Simulation summary

With DFT (r2SCAN), we obtain for MgHg3 in Imm2 a ΔH_f of -0.1 eV per atom. With r²SCAN+rVV10, we obtain for NiHfSe2 in P3m1 a ΔH_f of -1.0 eV per atom. With r²SCAN+rVV10, we obtain for beta-TeI in C2/m a ΔH_f of -0.1 eV per atom. As measured, TeI (α, P-1) has a formation enthalpy of -7.95 kJ/mol (298.15 K, vapour pressure). With DFT (r2SCAN), we obtain for La2AcNpO8 in Cmcm a ΔH_f of -3.4 eV per atom. With DFT (r2SCAN), we obtain for ThV2O6(SeO3) in Pbcm a ΔH_f of -2.5 eV per atom. Calculations on ThSc in Fd-3m with r²SCAN+rVV10 yield a ΔH_f of 0.1 eV per atom. Calculations on Th2PPo in R-3m with r²SCAN+rVV10 yield a ΔH_f of -1.4 eV per atom. Calculations on KZn2As2 in P-3m1 with r²SCAN+rVV10 yield a ΔH_f of -0.4 eV per atom.